DFT (r2SCAN) predicts that VCrMnSi (space group F-43m) has a formation energy of -0.36 eV/atom.